DFT results

HSE06 hybrid DFT predicts that Cr3Si-type PtTa3 (remark: doubtful: it includes the strain energy of another functional's geometry) has an energy of formation of -0.51 eV per atom.
DFT (PBEsol) gives Cu2NiCo [Imm2, No. 44] an energy of formation of 0.11 eV per atom.
DFT (PBEsol) predicts that Cu4PbCaO6 [Pmm2, No. 25] (1 + 1 superlattice) has an energy of formation of -1.05 eV per atom.
r²SCAN+D4 gives CuAuCs2Se2 [C2/m, No. 12] an energy of formation of -0.84 eV per atom.
r2SCAN meta-GGA predicts that ZrTiGe4 [Amm2] has an energy of formation of -0.51 eV per atom.
r2SCAN meta-GGA gives Pd2Zr2Hf2AgMg [P4mm, No. 99] (3 + 3 superlattice) an energy of formation of -0.42 eV per atom.
DFT (PBEsol) predicts that V4W2MnFe [Pmm2] has an energy of formation of -0.13 eV per atom.
As measured, Al2Te3 (phase not stated) has a formation enthalpy of -78 kcal/mol (298 K, combustion microbomb calorimetry). SevenNet-0 (machine-learned potential) predicts that Al2Te3 [I41md, No. 109] has an energy of formation of -0.48 eV per atom.
DFT-LDA gives ordered Zr0.5Ti0.5Se0.5Te1.5 [Pm, No. 6] (remark: doubtful: it includes the strain energy of another functional's geometry) an energy of formation of -0.92 eV per atom.
PET-OMat-S (machine-learned potential) gives ordered Sr0.5Ca0.5MgCu2 [P4/mmm, No. 123] (1 + 1 superlattice) an energy of formation of -0.03 eV per atom.
AM05 predicts that MnMgSe2 [P4/mmm, No. 123] (1 + 1 superlattice) (remark: not the ground state) has an energy of formation of -0.70 eV per atom.
r2SCAN meta-GGA predicts that Cr2V [I4/mmm, No. 139] has an energy of formation of 0.09 eV per atom.
RPA@r²SCAN gives ZnTi2N [R-3m, No. 166] an energy of formation of -1.02 eV per atom.
SevenNet-l3i5 (machine-learned potential) gives GaMnSm [P4/nmm, No. 129] an energy of formation of -0.24 eV per atom.
AM05 predicts that ordered YSn0.5Ge0.5 [Amm2, No. 38] (1 + 1 superlattice) (remark: doubtful: it includes the strain energy of another functional's geometry) has an energy of formation of -0.85 eV per atom.
r2SCAN meta-GGA gives Pb3SnSe4 [C2/m] an energy of formation of -0.61 eV per atom.
vdW-DF-C09 gives Ti2HfN [Cmc21, No. 36] (remark: doubtful: it includes the strain energy of another functional's geometry) an energy of formation of -1.17 eV per atom.
DFT-LDA gives Zn4CuBa2Ge3 [P-4m2, No. 115] an energy of formation of -0.36 eV per atom.
SevenNet-0 (machine-learned potential) gives Hf4C3S [Cmmm, No. 65] an energy of formation of -1.16 eV per atom.
r²SCAN+rVV10 predicts that Ca2PN3 [Cmc21, No. 36] (remark: doubtful: it includes the strain energy of another functional's geometry) has an energy of formation of -1.33 eV per atom.
PET-MAD-S 1.6 (machine-learned potential) gives MgCa3N [Pm-3m, No. 221] an energy of formation of -0.49 eV per atom.
r2SCAN meta-GGA predicts that ordered HgSn0.5Ge0.5AsP [P-4, No. 81] (2 + 2 superlattice) has an energy of formation of 0.00 eV per atom.
SCAN predicts that Co3PtZr2Ge4 [P-4m2, No. 115] (remark: doubtful: it includes the strain energy of another functional's geometry) has an energy of formation of -0.63 eV per atom.
r2SCAN meta-GGA predicts that ordered Sr0.5Ca0.5AgP [P-3m1, No. 164] has an energy of formation of -0.87 eV per atom.